First-principles data

With LDA, we obtain for Sc2AsP (space group R-3m) a bulk modulus K of 105 GPa.
Calculations on intermetallic FeNiPt2 (space group P4/mmm) with r²SCAN yield a bulk modulus K of 232 GPa.
With r²SCAN, we obtain for silver hexafluoroaluminate (space group C2/m) a bulk modulus K of 71 GPa.
Calculations on intermetallic LaNiGa (space group Pnma) with r²SCAN yield a bulk modulus K of 75 GPa.
With r²SCAN+rVV10, we obtain for BeZnGe2As4 (space group I-42m) a bulk modulus K of 76 GPa.
With r²SCAN+rVV10, we obtain for CaF2 (space group P-62m) a bulk modulus K of 103 GPa. Measurements on CaF2 (Fm-3m) find a bulk modulus of 82.71 GPa (single crystal).
Calculations on intermetallic Sc3IrIn5 (space group P-62m) with r²SCAN yield a bulk modulus K of 80 GPa.
With r²SCAN+U, we obtain for Sr16Co7AuMo8O48 (space group P-1) a bulk modulus K of 142 GPa.